A neutral interstitial O atom in InAl5N4P2 (Cm, monoclinic) (36 atoms per supercell, pure elements as reference) was studied in SevenNet-l3i5 (machine-learned potential), where its defect formation enthalpy ΔH_f equals -3.15 eV.

Within PBEsol, a neutral Ag vacancy in Ca2YAg (P4mm, tetragonal) (32 atoms per supercell, pure elements as reference) is found to have a defect formation enthalpy ΔH_f of 1.27 eV.

Within r2SCAN, a neutral In vacancy (next to 2 As and 2 P) in In3Ga5P5As3 (Pmm2) (32-atom cell, from the pure elements) is found to have a defect formation enthalpy ΔH_f of 2.72 eV.

Within r2SCAN+SOC, a neutral Pt vacancy in CaPt2O4 (P42/mmc, tetragonal) (28 atoms per supercell, pure elements as reference) (remark: doubtful: it includes the strain energy of another functional's geometry) is found to have a defect formation enthalpy ΔH_f of 3.89 eV.

A neutral interstitial Li atom in MgCd2Te3 (P3m1, trigonal) (36 atoms per supercell, pure elements as reference) was studied in HSE06 (remark: doubtful: it includes the strain energy of another functional's geometry), where its defect formation enthalpy ΔH_f equals 0.59 eV.

Within LDA, a neutral Sn vacancy (site 3 of 4) in Y3Sn7 (Cmmm, orthorhombic) (Y-rich limit, 30-atom supercell) (remark: doubtful: it includes the strain energy of another functional's geometry) is found to have a defect formation enthalpy ΔH_f of 0.38 eV.

Within PBEsol, a neutral interstitial O atom in CrPt3 (I4/mmm, tetragonal) (Cr-rich limit, 32-atom supercell) is found to have a defect formation enthalpy ΔH_f of 1.34 eV.

A neutral In-on-Sb antisite (4-fold site) in Ca2Pd4InSb3 (P-4m2, tetragonal) (30 atoms per supercell, pure elements as reference) was studied in BEEF-vdW (remark: doubtful: it includes the strain energy of another functional's geometry), where its defect formation enthalpy ΔH_f equals 0.01 eV.

A neutral Ga vacancy (site 3 of 4) in In2Ga4PAs5 (Cm, monoclinic) (36 atoms per supercell, pure elements as reference) was studied in PET-OMat-S (machine-learned potential), where its defect formation enthalpy ΔH_f equals 3.01 eV.

Within r2SCAN, a neutral O vacancy (site 1 of 3) in LaInO3 (P21/m, monoclinic) (30 atoms per supercell, pure elements as reference) is found to have a defect formation enthalpy ΔH_f of 3.96 eV.

Within r2SCAN, a neutral Zn vacancy (site 1 of 2) in Hg3Zn2Se5 (Cm) (30-atom cell, from the pure elements) (remark: doubtful) is found to have a defect formation enthalpy ΔH_f of 3.05 eV.

Within HSE06+D3(BJ), a neutral Br-on-I antisite in AcBr2I (Cmcm, orthorhombic) (24 atoms per supercell, pure elements as reference) (remark: doubtful: it includes the strain energy of another functional's geometry) is found to have a defect formation enthalpy ΔH_f of -0.27 eV.

Within r2SCAN, a neutral Ca vacancy in CaTi2Ir3 (P4/mmm) (54-atom cell, from the pure elements) (remark: doubtful) is found to have a defect formation enthalpy ΔH_f of 2.10 eV.

A neutral Sn vacancy in Rh6SnSb (Fm-3m, cubic) (32 atoms per supercell, pure elements as reference) was studied in optB88-vdW (remark: doubtful: it includes the strain energy of another functional's geometry), where its defect formation enthalpy ΔH_f equals 2.51 eV.

A neutral Al-on-Ga antisite in ScGaAl2N4 (Cmmm) (32-atom cell, from the pure elements) was studied in PBEsol, where its defect formation enthalpy ΔH_f equals -2.53 eV.

A neutral As vacancy in Ba2Ag2AsSb (P-6m2, hexagonal) (24 atoms per supercell, pure elements as reference) was studied in MS-B86bl (remark: doubtful: it includes the strain energy of another functional's geometry), where its defect formation enthalpy ΔH_f equals 2.90 eV.